With PW6B95-D3(BJ)//ωB97X-D3(BJ), we obtain for the NiCl2···H2O precursor complex on the gas-phase oxidative-addition pathway to NiH(OH)Cl2 (triplet) (remark: not checked against measurements) an enthalpy at 298 K relative to the separated reactants of -75.6 kJ/mol.

Calculations on the reactant complex (MoOF4 + SiH(NH2)3 → MoH(OSi(NH2)3)F4, gas phase) (singlet; second reactant: a molecular model of a hydride on nitride; surface modeled: silicon nitride) with PBE0-D3(BJ)//ωB97X-D3(BJ) (remark: not checked against measurements) yield an enthalpy at 298 K relative to the separated reactants of -57.9 kJ/mol.